1. KBa5Po(BO3)3 (P63mc): hybrid DFT (HSE06) magnetization M 0.0 Bohr magnetons per atom